First-principles data

We ran rev-vdW-DF2 on O on N's site beside O on N's site in free-standing monolayer h-BN (remark: depends on the cell's size; not checked against measurements) and found that its binding energy of the complex (neutral pair from neutral constituents, energy released on pairing) is 2.04 eV.

When Re on Mo's site beside O on Se's site in free-standing monolayer 2H-MoSe2 is calculated with HSE (remark: not checked against measurements), the binding energy of the complex (neutral pair from neutral constituents, energy released on pairing) is -0.07 eV.